Within harmonic transition-state theory on optB88-vdW//rev-vdW-DF2, the reaction CH2C* → CH2* + C* on Ru(10-15) (remark: the same calculation in rev-vdW-DF2 missed its lab check on barriers) is found to have a decadic logarithm of the forward rate coefficient in s⁻¹ at 200 °C of -0.1, a decadic logarithm of the forward rate coefficient in s⁻¹ at 300 °C of 2.2, a decadic logarithm of the forward rate coefficient in s⁻¹ at 400 °C of 3.9 and a common logarithm of the rate constant of the back reaction in s⁻¹ per site, at 300 °C and unit coverages of 4.6.

Within harmonic transition-state theory on rev-vdW-DF2, the reaction MoO(OH)Br2* → MoO2Br2* + H* on Mo(321) (remark: this method missed its lab check on barriers) is found to have a decadic logarithm of the forward rate coefficient in s⁻¹ at 200 °C of 8.7, a decadic logarithm of the forward rate coefficient in s⁻¹ at 300 °C of 9.4, a decadic logarithm of the forward rate coefficient in s⁻¹ at 400 °C of 10.0 and a common logarithm of the rate constant of the back reaction in s⁻¹ per site, at 300 °C and unit coverages of -0.3.

Within harmonic transition-state theory on RPBE//rev-vdW-DF2, decomposition of adsorbed CCHCHCO to adsorbed CHCHC and adsorbed CO on the Rh(111) surface is found to have a decadic logarithm of the forward rate coefficient in s⁻¹ at 200 °C of 6.8, a decadic logarithm of the forward rate coefficient in s⁻¹ at 300 °C of 8.1, a decadic logarithm of the forward rate coefficient in s⁻¹ at 400 °C of 9.0 and a common logarithm of the rate constant of the back reaction in s⁻¹ per site, at 300 °C and unit coverages of 1.9.